Computed values

Formula  Case  Theory  Remark  Segregation energy from the fifth atomic layer to a top-layer site that bears an adatom (negative if favourable) [eV]  Surface segregation energy from the fifth atomic layer to a threefold site (negative if favourable) [eV]  ΔE_seg from the 5th to the 3rd atomic layer (negative favours segregation) [eV]
clean AlN(000-1)-(2×2) surface with Al adatoms  neutral As atom on N's site, A = 1.00 nm² per surface cell  RPBE//r2SCAN+rVV10  r2SCAN+rVV10 missed its lab check  -3.36  -2.72  -1.86